Calculated properties

| Compound | Symmetry | System | Method | Result |
|---|---|---|---|---|
| Ba₂SnBi₅ | No. 107 | - | HSE | near-Fermi-level density of states (DOS, window half-width ≈ 0.2 eV) 0.388 states/eV per atom |
| YCo | No. 63 | - | TM | near-Fermi-level density of states (DOS, window half-width ≈ 0.2 eV) 1.017 states/eV per atom; mean magnitude of the group velocity on the Fermi surface 1.677 10⁵ m/s |
| HfCo₂Ni₂In₃ | No. 115 | - | r²SCAN | near-Fermi-level density of states (DOS, window half-width ≈ 0.2 eV) 0.213 states/eV per atom; spin polarisation near the Fermi level 22.08 %; largest on-site spin moment 1.465 μB |
| NbV2Pb6 | C222 | - | optB88-vdW | near-Fermi-level density of states (DOS, window half-width ≈ 0.2 eV) 0.804 states/eV per atom; spin polarisation near the Fermi level 5.35 %; largest on-site spin moment 2.148 μB |
| Ag3Sn | P63/mmc | - | SCAN | near-Fermi-level density of states (DOS, window half-width ≈ 0.2 eV) 0.258 states/eV per atom |
| WPd8 | I4/mmm | on the lattice of WRu8 | GGA-PBEsol | near-Fermi-level density of states (DOS, window half-width ≈ 0.2 eV) 0.713 states/eV per atom; Hill-averaged shear modulus GH 106.3 GPa; Hill-averaged Young's modulus 286.3 GPa; single-crystal elastic constant C11 475.7 GPa; single-crystal elastic constant C12 184.9 GPa; single-crystal elastic constant C13 270.2 GPa |
| ZrHg2Sb | I-4m2 | -0.8% biaxial strain in the (001) plane | GGA-PBEsol | near-Fermi-level density of states (DOS, window half-width ≈ 0.2 eV) 0.495 states/eV per atom; mean magnitude of the group velocity on the Fermi surface 4.502 10⁵ m/s; strain energy Es 1.395 meV atom⁻¹; mean in-plane normal stress in the tension-positive convention -1.361 GPa |
| TaW3 | Immm | +3% biaxial strain in the (100) plane | WC | near-Fermi-level density of states (DOS, window half-width ≈ 0.2 eV) 0.416 states/eV per atom; mean magnitude of the group velocity on the Fermi surface 7.200 10⁵ m/s |